* substitutional fluorine impurity (F_O) in low-density (5.53 g cm⁻³) amorphous InGaZnO4, O position with first-shell Zn at 1.84, 1.87 Å and In at 2.11 Å in the undefected host, EF at the CB minimum, (1/2)F2 and (1/2)O2 as energy references: HSE06 (remark: a learned potential made the glass; not checked against measurements; one site in one model; may include the glass's own relaxation; includes a lasting rearrangement of the glass) E_f (q = +1) -1.24 eV
* reaction Rh(OH)2(g) + e⁻ → Rh(OH)⁻(g) + OH(g): B2GP-PLYP-D3(BJ)//ωB97X-D3(BJ) (remark: not checked against measurements; a ground state's spin is unsure) thermochemical onset at 0 K 2.34 eV
* cubic tantalum carbide: PBEsol + Boltzmann transport with electron-phonon scattering (remark: the same calculation in r2SCAN missed its lab check on Hall coefficients for a constant mean free path; the phonons aren't converged) ordinary low-field Hall coefficient RH at 295 K (negative for electrons) -0.984 ×10⁻¹⁰ m³/C, lattice-scattering-limited Hall mobility at 295 K 6.4 cm² V⁻¹ s⁻¹
* perovskite CaTiO3 supercell of 8 formula units with 1 Ti replaced by Al and another 1 by Nb, stress-free P-1 structure, most stable ordering found, pseudocubic frame with a ≤ b ≤ c: LDA (remark: the same calculation in PBEsol on the r2SCAN+rVV10 structure missed its lab check) optical relative permittivity parallel to a 5.89, bb component of the electronic dielectric tensor 5.89, high-frequency dielectric constant along c 5.88
* C6F5 + F⁻ channel of DEA to gaseous C6F6, parent molecule: hexafluorobenzene: ωB97M-V//ωB97X-D3(BJ) (remark: not checked against measurements) thermochemical onset at 0 K 1.97 eV
* step acac → CH3C(O)CHC(CH2)O + H with all species adsorbed on nickel (111), acac: acetylacetonate: harmonic transition-state theory on r2SCAN+rVV10//rev-vdW-DF2 (remark: the same calculation in rev-vdW-DF2 missed its lab check on barriers) decadic logarithm of the forward rate coefficient in s⁻¹ at 200 °C 5.8, decadic logarithm of the forward rate coefficient in s⁻¹ at 300 °C 7.2, decadic logarithm of the forward rate coefficient in s⁻¹ at 400 °C 8.2, 300 °C reverse rate constant per site at unit coverages, log10(k/s⁻¹) 5.2
* rutile TiO2 with 4 Si for Ti in 8 formula units, one quasi-random cell, stress-free, space group Cm: HSE06 on r2SCAN+rVV10 geometries (remark: not checked against measurements) calculated E_gap 3.3 eV
* corundum (alumina), hydrogen interstitial defect complexed with a calcium-for-aluminum substitution (H(i)–Ca(Al)), charge state +2, C1 symmetry: HSE06 at r2SCAN's lattice bond length r(H–O) in the defect centre 0.983 Å, H...O separation between the hydrogen of the defect and the closest acceptor it points towards 1.772 Å
* gas-phase dissociative ionization e⁻ + ZrCl3(OiPr) → ZrCl2(OiPr)⁺ + Cl + 2 e⁻: ωB97M-V//ωB97X-D3(BJ) (remark: not checked against measurements) thermochemical onset at 0 K 12.00 eV
* aqueous cleavage of the Ge-Ge bond of GeH2(GeH3)-GeH3 (a cluster model of germanium) by two HF, 3 additional explicit water molecules, 1 M preassociated etchant, direct pathway without adduct formation: LC-ωPBE-D3(BJ)/SMD//B3LYP-D4 (remark: this method missed its lab check; the change with temperature is unreliable; ωB97M-V's barriers for Ge and SiGe are far above those from measured etch rates) lg(k/s⁻¹) per bond from Eyring theory at 80 °C and c(preassociated etchant) = 1 mol/L -14.4
* the reaction Me-amd* → CH3CNCH3* + CH3N* on Ru/Si-terminated CsCl-type RuSi(110), Me-amd: N,N'-dimethylacetamidinate: rev-vdW-DF2 carbon-nitrogen distance in the activated complex (bond being broken) 2.16 Å, ν_imag of the transition state (magnitude, slab frozen) 237 1/cm, Bader charge on the adsorbate in the transition state (net) -1.65 e, ΔZPE‡ (forward) -0.10 eV
* isolated Mo⁰–Rh⁰ atom pair, lowest unrestricted SCF solution located: scalar-relativistic r2SCAN total spin squared ⟨S²⟩ at an interatomic distance of 0.7 Å 4.20, total spin squared ⟨S²⟩ at an interatomic distance of 0.8 Å 3.82, total spin squared ⟨S²⟩ at an interatomic distance of 0.9 Å 3.81, total spin squared ⟨S²⟩ at an interatomic distance of 1 Å 3.81, total spin squared ⟨S²⟩ at an interatomic distance of 1.1 Å 3.76, total spin squared ⟨S²⟩ at an interatomic distance of 1.2 Å 3.76
* aqueous conversion of [NbO(OH)2(H2O)3]⁺ (distorted octahedral, singlet) to [NbO(OH)2(H2O)2]⁺ (trigonal bipyramidal, singlet), stoichiometry completed with H₂O(l): ωB97M-V/SMD//B3LYP-D4 with no outer waters (remark: not checked against measurements) standard Gibbs energy change at 25 °C 20.6 kJ mol⁻¹
* α-cristobalite SiO2(101) with 4.9 single Si-OH groups per nm², reaction O-SiMe2(NMe2)* + H2O2 → O-SiMe2(OOH)* + HNMe2 (co-reactant's ligand exchange; following O-H* + SiMe2(NMe2)2 → O-SiMe2(NMe2)* + HNMe2; the grafted Si is bonded to one O of the surface), A = 1.63 nm² per surface cell: r2SCAN+rVV10 ZPE contribution to the surface reaction barrier Ea, referenced to the adsorbed reactant -0.05 eV, difference in zero-point energy between the transition state and the separated reactants -0.01 eV, ZPE(adsorbed state before reaction) − ZPE(separated reactants) 0.03 eV, ΔE_ZPE of the overall reaction, from separated reactants to separated products 0.07 eV
* CCHCH(O)CH2CC on W(110): rev-vdW-DF2 shortest C–W bond length between adsorbate and surface 2.04 Å, shortest O–W bond length between adsorbate and surface 2.09 Å, r_max(C–C), adsorbate-internal bonds 1.54 Å, C–O bond length in the adsorbate 1.46 Å
* molybdenum in Im-3m, single-crystalline, specularity parameter p = 0, average over crystal orientations: r2SCAN with spin–orbit coupling + a Boltzmann size-effect model (remark: not checked against measurements) ρ(295 K) of a square wire, w = h = 5 nm 17.9 micro-ohm cm, ρ(295 K) of a square wire, w = h = 10 nm 11.7 micro-ohm cm, ρ(295 K) of a square wire, w = h = 20 nm 8.46 micro-ohm cm, ρ(295 K) of a square wire, w = h = 50 nm 6.53 micro-ohm cm
* clean (110) surface of copper, etch step HF(g) → F (on 2 Cu) + H (on 3 Cu) (HF breaking its H-F bond), surface area of 1.08 nm² per cell: transition-state theory on rev-vdW-DF2//r2SCAN+rVV10 (remark: not checked against measurements) log10 r (r in s⁻¹ per free site) from the gas phase at 1 Torr, 25 °C 1.9, log10 r (r in s⁻¹ per free site) from the gas phase at 1 Torr, 250 °C 2.5, log10 r (r in s⁻¹ per free site) from the gas phase at 1 Torr, 600 °C 3.0, log10 of the rate constant (s⁻¹) from the adsorbed state at 25 °C 7.4, log10 of the rate constant (s⁻¹) from the adsorbed state at 250 °C 9.3
* free-standing (111) slab of monoclinic (P21/c) HfO2 with 5 cation layers, 5 H2O adsorbed on each surface per 49 Å² cell: LDA on r2SCAN+rVV10 geometries (remark: not checked against measurements) energy measured from the monoclinic (P21/c) bulk and a reservoir of free H2O at 0 K -293.2 meV per cation
* CCHCHCCO adsorbed on Rh(211): RPBE//rev-vdW-DF2 (remark: the same calculation in rev-vdW-DF2 missed its lab check) formation energy E_f with respect to gaseous CH4, H2O and H2 7.28 eV
* polar orthorhombic (Pca21) Hf0.5Zr0.5O2 with Sc on 12.5% of the cation sites and compensating vacancies on 3.12% of the O sites, stress-free, one quasi-random Hf14Zr14Sc4O62 cell, uniform polarization reversal with the polar and spacer layers swapping roles: r²SCAN (remark: the same calculation in r2SCAN+rVV10 missed its lab check; real films switch at far lower fields) intrinsic coercive field from the maximum slope of the switching path, forward 6.2 MV/cm, intrinsic coercive field for backward switching, from the steepest slope of the energy path 4.1 MV/cm
* F on O's site in amorphous Ga-Zn oxide (Ga:Zn = 1:1), at an O site originally bonded to Ga at 1.92 Å, Ga at 1.96 Å, Zn at 2.00 Å, Zn at 2.21 Å: HSE06 (relaxed in HSE06) (remark: a learned potential made the glass; not checked against measurements; one site in one model; the ion has left its site, so it's more like an interstitial near a neutral vacancy) transition level (1+/1-) below Ec -0.44 eV
* a-In2O3, In atom (bonded to 6 O; 3.93 Å from the defect) at interstitial H (charge +1; as a hydroxyl; nearest metals In at 2.5 Å, In at 2.5 Å, In at 2.6 Å, In at 2.7 Å and In at 2.8 Å): LAK on r2SCAN geometries (remark: such values missed their lab check, which had only other elements; a learned potential made the glass) C_Q (e²qQ/h) of ¹¹⁵In -213 MHz
* gas-phase dissociative ionization e⁻ + NiCpF → NiF⁺ + Cp + 2 e⁻: B2GP-PLYP-D3(BJ)//ωB97X-D3(BJ) (remark: not checked against measurements) thermochemical onset at 0 K 12.81 eV
* gas-phase reaction Ru(PhEt)(C4H6) → Ru(PhEt) + butadiene, C4H6: butadiene, PhEt: ethylbenzene: ωB97M(2)//PBE0-D3(BJ) (remark: not checked against measurements; far from the other functionals) BDE at 298 K 399.3 kJ mol⁻¹